* TiAl3 (#139), phosphorus interstitial (P_i), in 1 bar PH3 + 1 bar H2, provided no compound precipitates: r2SCAN+rVV10 on rescaled r2SCAN geometries (remark: not checked against measurements) log10 of the phosphorus solubility (atoms per host atom) at 100 °C -15.7, log10 of the phosphorus solubility (atoms per host atom) at 400 °C -8.5, log10 of the phosphorus solubility (atoms per host atom) at 800 °C -5.0